Computed values

gaseous SbCl3(py)⁻, doublet, in loosely held pieces, anion of: trichloro(pyridine)antimony by ωB97X-D3(BJ) -> net Hirshfeld charge on the Sb atom 0.24 e, least positive Hirshfeld partial charge among the chlorine atoms -0.44 e, highest Hirshfeld charge on any Cl atom -0.24 e, integrated spin density on the Sb atom (Hirshfeld partitioning) 0.79, Hirshfeld spin population on each Cl atom 0.06